| Crystal | Symmetry | System | Theory | Remark | ¹⁷O A-tensor eigenvalue of smallest magnitude [MHz] | Oxygen-17 hyperfine interaction tensor eigenvalue with the middle absolute value [MHz] | Oxygen-17 hyperfine interaction tensor eigenvalue farthest from zero [MHz] | Core correction A_1c to the ¹⁷O Fermi-contact hyperfine coupling [MHz] |
|---|---|---|---|---|---|---|---|---|
| quartz-type germanium oxide | - | Hᵢ–V_Ge pair, charge 0, spin 1/2, about C1 symmetry, nucleus: O with 1 Ge at 1.78 Å, with the most spin | HSE06 hybrid DFT | - | 98.2 | 102 | -315 | 118 |
| alpha-aluminium oxide | - | Ptᵢ defect, charge -1, spin 1/2, about C1 symmetry, nucleus: O with 3 Al at 1.78 to 1.89 Å and 1 Pt at 2.24 Å, 2.24 Å from the atom with the most spin | HSE06 hybrid DFT | this charge is never the stable one | -116 | -116 | -168 | 12.8 |
| beta-gallia | - | Li_Ga–Fe_Ga pair, charge 0, spin 5/2, on the Ga site with 4 O at a mean 1.84 Å and the Ga site with 6 O at a mean 2.00 Å, about C1 symmetry, nucleus: O with 2 Ga at 1.85 to 1.97 Å and 1 Fe at 1.93 Å, 1.93 Å from the atom with the most spin | HSE06 hybrid DFT | - | -8.77 | -9.88 | -12.6 | 1.85 |
| wurtzite zinc(II) oxide | - | V_O–Li_Zn pair, charge 0, spin 1/2, about Cs symmetry, nucleus: O with 4 Zn at 1.95 to 1.99 Å, 1.95 Å from the atom with the most spin, mean of 2 alike | HSE06 hybrid DFT | this charge is never the stable one | -16.5 | -16.6 | -27.8 | 2.71 |
| zircon-type hafnium orthosilicate | - | Ti_Hf–P_Si pair, charge -3, spin 1, about C1 symmetry, nucleus: O with 1 P at 1.56 Å and 1 Hf at 2.05 Å, 2.83 Å from the atom with the most spin | HSE06 hybrid DFT | - | -9.55 | -9.67 | -16.2 | 1.34 |
| cubic gallium(III) phosphide | - | Si_Ga–O_P pair, charge -1, spin 1/2, about C1 symmetry, nucleus: O with 1 Si at 1.60 Å and 1 Ga at 1.94 Å, part of the defect, 2.87 Å from the atom with the most spin | HSE06 hybrid DFT | this charge is never the stable one; rough, as it's sensitive to the k-mesh | -4.51 | -5.61 | -14.2 | 2.74 |
| cubic indium sesquioxide | - | Mg_In–Hf_In pair, charge +1, spin 1/2, on the In site with 6 O at a mean 2.18 Å and the In site with 6 O at a mean 2.19 Å, about C1 symmetry, nucleus: O with 4 In at 2.13 to 2.32 Å, 2.66 Å from the atom with the most spin | HSE06 hybrid DFT | - | 3.37 | 3.79 | -57.2 | 17.6 |
| alpha-quartz SiO2 | P3221 | Ga on Si's site next to S on O's site, charge +2, spin 1/2, about C1 symmetry, nucleus: O with 1 S at 1.58 Å and 1 Si at 1.74 Å, 1.58 Å from the atom with the most spin | HSE06 hybrid DFT | - | 9.40 | 10.3 | -83.6 | 25.7 |
| B1 magnesia | - | V_O–Li_Mg pair, charge 0, spin 1/2, about C4v symmetry, nucleus: O with 6 Mg at 2.09 to 2.13 Å, 2.09 Å from the atom with the most spin, mean of 4 alike | HSE06 hybrid DFT | - | -15.0 | -15.0 | -24.9 | 2.34 |
| monoclinic zirconium oxide | - | Oᵢ–Ti_Zr pair, charge -1, spin 1/2, about C1 symmetry, nucleus: O with 3 Zr at 2.06 to 2.12 Å, 4.46 Å from the atom with the most spin | HSE06 hybrid DFT | this charge is never the stable one | -2.06 | -2.22 | -11.5 | 2.49 |
| HZO | Pc | Y_Zr–Ga_Hf pair, polar orthorhombic phase, Hf and Zr in alternate (001) planes, charge -1, spin 1/2, about C1 symmetry, nucleus: O with 1 Hf at 2.04 Å, 1 Ga at 2.06 Å and 1 Zr at 2.19 Å, 2.58 Å from the atom with the most spin | HSE06 hybrid DFT | this charge is never the stable one | -1.58 | -1.85 | -38.5 | 10.2 |
| IGZO | P2/m | Os_Ga defect, Ga and Zn ordered in rows, charge 0, spin 3/2, about Cs symmetry, nucleus: O with 2 Ga at 1.87 to 2.14 Å and 2 Zn at 1.98 Å, 3.63 Å from the atom with the most spin | HSE06 hybrid DFT | - | -5.76 | -5.80 | -8.24 | 0.43 |
| tetragonal strontium titanium oxide | - | Ir_Ti defect, charge 0, spin 1/2, about C1 symmetry, nucleus: O with 1 Ti at 1.94 Å, 1 Ir at 1.97 Å and 2 Sr at 2.67 to 2.70 Å, 1.97 Å from the atom with the most spin, mean of 2 alike | HSE06 hybrid DFT | some of the distortion may be the host's own | 6.53 | 8.24 | -26.6 | 8.72 |
| monoclinic hafnium dioxide | P2₁/c | Sc_Hf–La_Hf pair, charge -1, spin 1/2, about C1 symmetry, nucleus: O with 1 Sc at 2.04 Å, 1 Hf at 2.07 Å, 1 O at 2.11 Å and 1 La at 2.35 Å, with the most spin | HSE06 hybrid DFT | this charge is never the stable one | 19.2 | 20.4 | -222 | 69.3 |
| hexagonal lanthanum(III) oxide | - | Sn_La defect, charge -2, spin 1/2, about C1 symmetry, nucleus: O with 1 Sn at 2.31 Å and 3 La at 2.31 to 2.45 Å, 2.31 Å from the atom with the most spin, mean of 2 alike | HSE06 hybrid DFT | this charge is never the stable one | -10.6 | -11.6 | -40.1 | 7.68 |
| anatase titania | - | Y_Ti–Y_Ti pair, charge -1, spin 1/2, about C1 symmetry, nucleus: O with 3 Ti at 1.93 to 1.97 Å, 2.76 Å from the atom with the most spin, mean of 2 alike | HSE06 hybrid DFT | - | -1.89 | -2.00 | -13.5 | 3.02 |